1. amorphous In-Ga-Zn oxide (In:Ga:Zn = 1:1:2), O atom (bonded to 1 In, 1 Ga and 1 Zn at 1.88 to 2.14 Å), defect-free, quenched sample 8: r2SCAN (remark: such values missed their lab check; a learned potential made the glass) ¹⁷O quadrupole coupling constant (C_Q) 3.45 MHz, asymmetry parameter of the nuclear quadrupole interaction 0.73
2. tetragonal InAlP2 (#115), strontium-for-aluminum substitution: DD-RSH-CAM (remark: this charge state isn't settled) r_min(Sr–P), charge state q = +1 2.85 Å, Sr off-site displacement, q = +1 0.68 Å
3. Co on the Mo site at the (114)[1-10] symmetric tilt grain boundary in C11b MoSi2, one solute atom per 0.81 nm²: r2SCAN (remark: not checked against measurements; the host has moments that may be an artifact; the fracture surfaces are metastable) solute-induced change in the work of separation per solute atom in the Rice-Wang model, lowest-energy site on either fracture surface (negative = embrittling) -1.15 eV, change in ideal work of separation per area, solute in its most stable free-surface site on either side -0.23 J/m², solute segregation energy to the free surface of MoSi2, substitutional bulk reference, most favourable site on either fracture surface (negative favours segregation) -2.89 eV
4. orthorhombic Mo2C (#60), nitrogen interstitial, another low site, N next to 6 Mo and 2 C, 2.07 Å from the nearest ideal Mo site: r2SCAN shortest N-Mo interatomic distance 2.09 Å, shortest N-C interatomic distance 2.53 Å
5. clean anatase TiO2(101) surface, C atom (bonded to 3 H and C; one of 4 alike) of intact adsorbed SiH3(NiPr2), coverage 0.86 per nm²: HSE06 ΔSCF on r2SCAN+rVV10 geometries (remark: its lab check passed, but had no case like this) C 1s core ionization energy (relative to the vacuum level of the surface with no adsorbate, calibrated using one experimental peak) 290.14 eV
6. monoclinic ScAl7N8 (#8), iridium-for-aluminum substitution, an ordered alloy, on the 2a site with 4 N neighbours at a mean 1.91 Å: DD-RSH-CAM (remark: a charge may not be stable) q_min (lowest stable charge state) -4 e
7. cubic AlSb (#216), (111) face, 21.4 Å slab, with a stepped cut in a cell of 8.73 × 8.73 Å at 60°, on one of the slab's two faces, for the outermost Sb atom: r2SCAN (remark: the clean faces are a reconstruction, which may need heat to form; may depend on the slab's thickness) q_Bader -1.48 e, shortest Sb-Al interatomic distance 2.615 Å
8. substrate-free ZrO2 film with a thickness of 6 cation layers, cut parallel to the (001) plane of the polar Pca21 crystal, polar axis c, 1×2 cell, with 2 × (OH⁻ added on the positive face and H⁺ added on the negative face), doped with 1 Y for Zr and 1 interstitial H per 53 Å² cell, dopants in the outermost cation layer at the polarization's positive face: r2SCAN on r2SCAN+rVV10 geometries (remark: not checked against measurements; includes a lasting rearrangement of the host) incorporation energy of Y from bixbyite Y2O3 and H2O, with monoclinic ZrO2 as by-product -1.082 eV per Y